Ga3Sb2HTe in Cmc21; r²SCAN+D4; formation energy: -0.19 eV/atom